Computed values

Within HSE, a substitutional S impurity next to a vacancy in Si-I (charge +1, spin 1/2, about Cs symmetry, nucleus: Si with 4 Si at 2.34 to 2.38 Å, 5.91 Å from the atom with the most spin, mean of 2 alike) (remark: the isotropic part lacks core polarization) is found to have a principal ²⁹Si hyperfine value (smallest in size) of -15.8 MHz, a principal ²⁹Si hyperfine value (middle in size) of -16.0 MHz and a principal ²⁹Si hyperfine value (largest in size) of -26.0 MHz.
Within HSE, a Mg dopant on a Si site in beta-Si3N4 (charge -1, spin 1/2, about Cs symmetry, nucleus: Si with 4 N at 1.73 Å, 4.17 Å from the atom with the most spin, mean of 2 alike) (remark: the isotropic part lacks core polarization) is found to have a principal ²⁹Si hyperfine value (smallest in size) of 0.51 MHz, a principal ²⁹Si hyperfine value (middle in size) of 1.15 MHz and a principal ²⁹Si hyperfine value (largest in size) of 1.25 MHz.
Within HSE, a N dopant on a C site next to the O interstitial in 4H-SiC [P63mc] (4H polytype, charge 0, spin 1/2, on the quasi-cubic site of C, about Cs symmetry, nucleus: Si with 4 C at 1.88 to 1.89 Å, 2.71 Å from the atom with the most spin, mean of 2 alike) (remark: this charge is never the stable one; the isotropic part lacks core polarization) is found to have a principal ²⁹Si hyperfine value (smallest in size) of -21.2 MHz, a principal ²⁹Si hyperfine value (middle in size) of -21.7 MHz and a principal ²⁹Si hyperfine value (largest in size) of -23.9 MHz.